DFT results

Crystal	System	Theory	Result
gaseous GaH3(PH3)⁻	doublet, rearranged, anion of: trihydrido(phosphine)gallium	ωB97X-D3(BJ)	shortest Ga-H distance 1.611 Å; Ga-P distance 3.631 Å
gaseous GaH3(C2H4)⁺	doublet, rearranged, cation of: (ethylene)trihydridogallium	ωB97X-D3(BJ)	shortest Ga-H distance 1.531 Å; shortest Ga-C distance 2.281 Å